Simulation summary

CSi7 (P3m1)
functional: PET-MAD-S 1.6 (machine-learned potential)
formation energy: 0.24 eV/atom

TaTiCN (R3m)
functional: PBEsol
formation energy: -1.22 eV/atom

potassium sodium tantalum oxide KNaTa2O6 (R3)
functional: MACE-MPA-0+D3(BJ) (machine-learned potential)
formation energy: -2.82 eV/atom

Sr3CaAs2H2 (Fmmm)
functional: PBE
formation energy: -0.86 eV/atom